Computed values

When Al on Si's site next to interstitial Cr in diamond cubic Si in Fd-3m (charge 0, spin 5/2, about C3v symmetry, nucleus: Si with 4 Si at 2.32 to 2.41 Å and 1 Cr at 2.50 Å, 2.5 Å from the atom with the most spin, mean of 3 alike) is calculated with HSE06 (remark: the isotropic part lacks core polarization), the smallest-magnitude principal value of the ²⁹Si hyperfine tensor is 8.14 MHz, the middle principal silicon-29 HFC value by magnitude is 8.86 MHz and the ²⁹Si A-tensor eigenvalue of greatest magnitude is 10.3 MHz.